{"formula": "decomposition of surface-bound CHCHCC(O)CH₂CH₂CC to surface-bound CCHCC(O)CH₂CH₂CC and hydrogen adatom on Ir(100)", "xc": "optB88-vdW//rev-vdW-DF2", "remark": "not checked against measurements", "surface reaction energy ΔE, each adsorbate in its own cell [eV]": 0.41}